compound, space group, system, functional, result
LuNbO4, P-4m2, -, HSE06, computed Eg 2.98 eV
MgZn₂O₃, P6₃mc, uniaxially strained by +2.4% along [11̄00], rigid-ion Morse (force field), volume 11.8 Å^3/atom
ZnSnPBi, Pmm2, -, PBEsol, volume 28.4 Å^3/atom
BC₂As, Pmm2, (100) in-plane biaxial strain of -1%, LDA, "density of states within about 0.2 eV of the Fermi energy 0.013 states/eV per atom; strain energy 3.942 meV atom⁻¹; average in-plane normal stress (+ tensile, − compressive) -6.899 GPa"